According to DFT-PBE, PbSrHf2O6 (No. 25) (remark: doubtful: it includes the strain energy of another functional's geometry) has a formation energy from the elements of -3.0 eV per atom.
At the revPBE level, Ga3AlO6 (No. 155) (R32 site ordering, fraction of unlike pairs = 50%) (remark: doubtful: it includes the strain energy of another functional's geometry) shows a formation energy from the elements of -1.9 eV per atom.
At the DFT-PBE level, Hg2CuTi-type Ti2CoSi shows a formation energy from the elements of -0.4 eV per atom.
According to PET-OMat-S (machine-learned potential), AuAgZn6 (R-3m) has a formation energy from the elements of 0.0 eV per atom.
According to PET-MAD-S 1.6 (machine-learned potential), Hg2BiI (R3m) has a formation energy from the elements of -0.1 eV per atom.
According to PBE+D4, Mg2TlAlCl8 (No. 65) (remark: doubtful: it includes the strain energy of another functional's geometry) has a formation energy from the elements of -1.6 eV per atom.
At the revPBE+D3 level, In4GeO8 (No. 12) shows a formation energy from the elements of -1.5 eV per atom.
At the DFT (LDA) level, LaBiAl2O6 (No. 123) shows a formation energy from the elements of -3.1 eV per atom.
According to DFT-PBEsol, Ba2ZrMnO6 (P4/mmm) (remark: doubtful: it includes the strain energy of another functional's geometry) has a formation energy from the elements of -2.9 eV per atom.
According to PBE+D3(BJ), Ga2SbAs (No. 156) has a formation energy from the elements of -0.2 eV per atom.
At the DFT-PBEsol level, CaPbHf2O6 (No. 38) shows a formation energy from the elements of -3.0 eV per atom.
According to DFT-PBE, rock salt SiC (No. 225) (remark: doubtful: it includes the strain energy of another functional's geometry) has a formation energy from the elements of 0.5 eV per atom. When SiC (3C, F-43m) is measured, the formation enthalpy is -62.7 kJ/mol (298 K).